Simulation summary

DFT (r2SCAN) predicts that AgZnF3 (space group R-3) has a K_0 of 81 GPa.

DFT (r2SCAN) predicts that VNi6Ge (space group P4/mmm) has a K_0 of 224 GPa.

DFT (r2SCAN) predicts that Pr2Ru2O7 (space group Fd-3m) has a K_0 of 197 GPa.

DFT (r2SCAN) predicts that MgHf2O5 (space group Cmcm) has a K_0 of 161 GPa.

DFT (r2SCAN) gives Pd8Pt2Ag (space group C2/m) a K_0 of 187 GPa.

DFT (r2SCAN) gives NaAg4F5 (space group I4/m) a K_0 of 66 GPa.

DFT (r2SCAN) gives Ca4PdPt2Ag (space group R-3m) a K_0 of 65 GPa.

DFT (r2SCAN) predicts that Hf2N (space group P-3m1) has a K_0 of 189 GPa.

DFT (r2SCAN) predicts that CaGe2NbO7 (space group C2) has a K_0 of 134 GPa.

r2SCAN+rVV10 gives Ca2ScZrSb4 (space group P2/m) a K_0 of 57 GPa.

r2SCAN+U gives CeCr(PO4)2 (space group P-3) a K_0 of 70 GPa.

DFT (r2SCAN) predicts that TiWSi (space group Pnma) has a K_0 of 208 GPa.

r2SCAN+U+rVV10 predicts that Ni(UO2)2(PO4)2·12H2O (space group P-1) has a K_0 of 32 GPa.

DFT (r2SCAN) gives LaRuCu (space group Imma) a K_0 of 117 GPa.

r2SCAN+rVV10 gives PdTeI (space group P42/mmc) a K_0 of 32 GPa.

DFT (r2SCAN) gives Cs2PtC2 (space group P-3m1) a K_0 of 37 GPa.